Calculated properties

Task: estimate the r2SCAN+D3(BJ) result for the (010) surface of InGaAlP3 (space group Cc) (5.9 Å film).
Answer: electron affinity (EA) 4.50 eV

Q: What does r2SCAN+SOC give for the (110) surface of Hg2STe (space group I-42d) (8.8 Å film)?
A: The electron affinity (EA) is 4.39 eV.

Q: What does r2SCAN give for a (100)-oriented surface of triclinic Zn3Sb2 (space group P-1) (film thickness 4.2 Å)?
A: The electron affinity (EA) is 3.33 eV.

Q: What does OFR2 give for a (010)-oriented surface of orthorhombic ZnMgTe2 (space group Pna21) (film thickness 17.7 Å)?
A: The electron affinity (EA) is 3.24 eV.